{"formula": "Al1 Ca1 Si4", "sg": "R-3m, No. 166", "xc": "DFT (r2SCAN)", "remark": "only rough, in a semimetal", "ratio of the second-greatest to the greatest of the three principal plasma energies": 0.96}